Simulation summary

* rutile SnO₂(110), hydroxylated (terminal OH: 4.7 nm⁻², bridging OH: 4.7 nm⁻²), reaction O-H* + MoOCl4 → O-MoCl4(OH)*, 1.29 nm² periodic slab, gas held at 10 Pa: transition-state theory on HSE06-D3(BJ)//r2SCAN+rVV10 (remark: r2SCAN+rVV10 missed its lab check on sticking probabilities; a lower, reacted state exists; includes a surface proton's move; other bonds change too; sensitive to the slab's thickness; the saddle may be that of another motion; with estimated vibrations) log k (base 10, k in s⁻¹) for the surface reaction from the adsorbed state at 250 °C 3.3
* Ru(0001) (clean surface), reaction [C4H9Si]H* + HfCl4 → [C4H9Si]HfCl3* + HCl at a full inhibitor layer of butylsilane (bound by SiH3(nBu) → SiC4H10* + H2; 6.3 per nm²), less one molecule per cell,, 1.57 nm² periodic slab, gas held at 10 Pa: transition-state theory on optB88-vdW//r2SCAN+rVV10 (remark: not checked against measurements; from a constrained structure, not a true saddle; other bonds change too; the reference layer relaxed to a lower form; the separated products may be too high; the top may be a constrained point on the way into the layer; with estimated vibrations) log10 of the net rate per site in s⁻¹ at 150 °C, ignoring competing reactions -31.4, log10 of the net rate per site in s⁻¹ at 250 °C, ignoring competing reactions -25.4, log10 of the net rate per site in s⁻¹ at 350 °C, ignoring competing reactions -21.4
* adsorbate-free amorphous Al₂O₃, tricarbonyl(trimethylenemethane)ruthenium adsorbed on a full inhibitor layer of aniline (bound by aniline → C6H6N* + H*; 2.7 per nm²), less one molecule per cell,, 1.11 nm² periodic slab, gas held at 10 Pa: transition-state theory on optB88-vdW//r2SCAN+rVV10 (remark: not checked against measurements; one patch of a glass that a learned potential made; with estimated vibrations) lg θeq for molecular adsorption at 250 °C, with no reactions considered -3.0
* OH-terminated disordered RuO₂ layer on Ru(0001) at 3.8 OH/nm², modelling native ruthenium oxide, reaction HfCp(OMe)3 → Hf(C5H5)(OMe)2* + OMe* (HfCp(OMe)3 = (cyclopentadienyl)trimethoxohafnium), in-plane cell area 1.57 nm²: rev-vdW-DF2//r2SCAN+rVV10 (remark: r2SCAN+rVV10 missed its lab check on barriers; its electronic state is in doubt; one patch of a glass that a learned potential made; the saddle may be that of another motion) transition-state level, with the zero of energy at the separated reactants -0.45 eV
* hydroxylated monoclinic ZrO2(-111), with 4.5 bridging OH per nm², carrying the product of O-H* + Ru(dmpd)2 → O-Ru(dmpd)* + Hdmpd, reaction Ru(dmpd)* + H2 → RuH(dmpd)* + H* (with that H on an atom that held the fragment), in-plane cell area 1.33 nm²: r2SCAN+rVV10 (remark: not checked against measurements; includes a rearrangement of the surface; the precursor's own reaction is doubtful) activation energy Ea referenced to the adsorbed state 0.89 eV
* amorphous HfO₂ surface with an OH density of 6.7 nm⁻², reaction O-H* + HfCp(NMe2)3 → O-Hf(C5H5)(NMe2)2* + HNMe2 (HfCp(NMe2)3 = (cyclopentadienyl)tris(dimethylamido)hafnium) at a full inhibitor layer of trimethoxy(phenyl)silane (bound by SiPh(OMe)3 + H* → SiC8H11O2* + CH4O; 2.5 per nm²), 1.19 nm² periodic slab, gas held at 10 Pa: transition-state theory on optB88-vdW//r2SCAN+rVV10 (remark: not checked against measurements; a structure isn't fully relaxed; from a constrained structure, not a true saddle; one patch of a glass that a learned potential made; with estimated vibrations) log k (base 10, k in s⁻¹) for the surface reaction from the adsorbed state at 250 °C -50.9
* clean (100)-oriented TiN surface, reaction Ru(tmm)(CO)3 → Ru(tmm)(CO)2* + CO* (Ru(tmm)(CO)3 = tricarbonyl(trimethylenemethane)ruthenium) at a full inhibitor layer of phenylphosphonic acid (bound by PhPO3H2 → PC6H6O3* + ½ H2; 4.5 per nm²), 1.78 nm² periodic slab, gas held at 10 Pa: transition-state theory on optB88-vdW//r2SCAN+rVV10 (remark: not checked against measurements; from a constrained structure, not a true saddle; with estimated vibrations) log10 of the probability of reaction per gas-surface collision at 250 °C -44.8
* amorphous MoO₃ surface bearing 4.1 OH groups per square nanometer, a model of the native oxide on Mo metal, reaction Ru(EtCp)2 → C14H17Ru* + H* (by C-H scission; Ru(EtCp)2 = bis(ethylcyclopentadienyl)ruthenium) at a full inhibitor layer of 3-hexyne (bound by hexyne + H* → C6H11*; 2.7 per nm²), in-plane cell area 1.46 nm²: optB88-vdW//r2SCAN+rVV10 (remark: not checked against measurements; one patch of a glass that a learned potential made) adsorbed-product state energy with respect to the isolated reactants -0.18 eV
* β-Si3N4(0001) with 6.0 OH and 6.0 NH per nm², carrying the product of Mo(cht)(CO)3 → Mo(cht)(CO)2* + CO, reaction Mo(cht)(CO)2* + H2 → MoH(CO)2(cht·H)*, in-plane cell area 1.50 nm²: r2SCAN+rVV10 (remark: not checked against measurements; the precursor's own reaction is doubtful; the slab has a lower form) adsorbed-product state energy with respect to the isolated reactants 0.97 eV
* W(110) (clean surface), reaction SiH3(NSi2H6) → SiH2(NSi2H6)* + H* at a full inhibitor layer of butanethiol (bound by BuSH → C4H9S* + ½ H2; 6.1 per nm²), less one molecule per cell,, in-plane cell area 1.48 nm²: r2SCAN+rVV10 (remark: other bonds change too; the reference layer relaxed to a lower form) reacting Si-H distance at the transition state 1.91 Å, reacting Si-W distance at the transition state 2.55 Å, reacting H-W distance at the transition state 2.45 Å
* clean (100)-oriented TiC surface, reaction [C4H9S]* + Ru(EtCp)2 → EtCp* + [C4H9S]Ru(EtCp) (Ru(EtCp)2 = bis(ethylcyclopentadienyl)ruthenium) at a full inhibitor layer of butanethiol (bound by BuSH → C4H9S* + H*; 2.5 per nm²), in-plane cell area 1.21 nm²: optB88-vdW//r2SCAN+rVV10 (remark: not checked against measurements; from a constrained structure, not a true saddle) transition-state level, with the zero of energy at the separated reactants 2.03 eV, activation energy Ea referenced to the adsorbed state 3.32 eV
* OH-covered wurtzite CoO(0001) (5.7 bridging OH/nm²) as a model for the native oxide on Co, bis(ethylcyclopentadienyl)ruthenium adsorbed on a full inhibitor layer of 3-hexyne (bound by hexyne + H* → C6H11*; 2.8 per nm²), less one molecule per cell,, in-plane cell area 1.40 nm²: r2SCAN+rVV10 nearest-neighbour distance from the molecule's C to surface H 2.22 Å, elevation of the precursor's Ru above the highest non-hydrogen atom of the undisturbed layer 0.6 Å, sum of the Bader net atomic charges over the adsorbed molecule 0.03 e